DFT results

r2SCAN gives U4Be2C3 in R-3m (remark: the magnetic order is undecided) a net magnetization of 0.17 μ_B/atom.